Simulation summary

Calculations on a (112)-oriented Tl24PbZn7Cl40 surface [#119] with r2SCAN meta-GGA (remark: perhaps lowered by a distortion) yield a surface energy σ of 0.1 J/m2.

Calculations on a (011)-oriented Cs3(SH)S surface [#14] with r²SCAN+rVV10 (remark: perhaps lowered by a distortion) yield a surface energy σ of 0.2 J/m2.

With r2SCAN meta-GGA, we obtain for a (10-2)-oriented BiSc6Se3 surface [#11] a surface energy σ of 0.8 J/m2.

Calculations on a (201)-oriented SrRhBi2 surface [#129] with r²SCAN+rVV10 yield a surface energy σ of 0.7 J/m2.

With r2SCAN meta-GGA, we obtain for a (111)-oriented Cu2HfIn surface [#225] a surface energy σ of 1.7 J/m2.

Calculations on a (001)-oriented TiTeSe surface [#11] with r²SCAN+rVV10 yield a surface energy σ of 0.2 J/m2.

With r²SCAN+rVV10, we obtain for a (101)-oriented ScIrGe surface [#62] a surface energy σ of 1.9 J/m2.

Calculations on a (010)-oriented AgAlSeS surface [#9] with r2SCAN meta-GGA yield a surface energy σ of 0.5 J/m2.

With DFT (PBEsol), we obtain for a (10-10)-oriented ThAl3 surface [#194] a surface energy σ of 1.4 J/m2.

With r2SCAN meta-GGA, we obtain for a (101)-oriented LiCu2SbS4 surface [#121] a surface energy σ of 0.4 J/m2.

With r2SCAN meta-GGA, we obtain for a (401)-oriented ThNb2O7 surface [#12] a surface energy σ of 0.9 J/m2.

With r2SCAN meta-GGA, we obtain for the (100) surface of W2CuAl5 [P4/mmm] a surface energy σ of 2.2 J/m2.

With r2SCAN meta-GGA, we obtain for the (20-1) surface of MoSb2 [C2/m] a surface energy σ of 0.4 J/m2.

With r2SCAN meta-GGA, we obtain for a (100)-oriented Ti4PdCu surface [#65] a surface energy σ of 2.1 J/m2.

Calculations on a (11-2)-oriented Pd13Ga5 surface [#12] with r2SCAN meta-GGA yield a surface energy σ of 1.4 J/m2.

With r2SCAN meta-GGA, we obtain for the (021) surface of Zn16Ti7SiO32 [C2/m] a surface energy σ of 1.1 J/m2.